Task: estimate the r2SCAN+rVV10 result for the reaction H* + H* → H2(g) (recombinative desorption) with one atom from each of two neighbouring top atoms that aren't dimerised (GeH-H and GeH-H) on H-covered Si(001)-2×1 (2.36 nm² cell).
Answer: zero-point energy correction to the activation energy -0.15 eV and ZPE contribution to the reaction energy, taken to the separated products -0.13 eV

Task: estimate the r2SCAN+rVV10 result for the etch step (*O)3SiF + HCOOH(g) → (*O)2SiF(OCHO) + *OH (HCOOH breaking the Si-O back bond) on OH-terminated amorphous SiO2 (4.1 OH nm⁻²) (at the Si that starts bonded to F at 1.59, O at 1.60, O at 1.61 and O at 1.63 Å, whose 1.63 Å bond breaks, 1.45 nm² cell) (remark: one patch of a glass that a learned potential made; one site of one small amorphous model; the reference surface relaxed to a lower form; the surface is metastable, as it has a lower form).
Answer: ZPE correction to the activation energy from the adsorbed state -0.05 eV, ZPE(TS) − ZPE(separated reactants) 0.01 eV, ZPE correction to the reactant adsorption energy 0.05 eV and ZPE correction to the reaction energy (separated reactants → product) 0.00 eV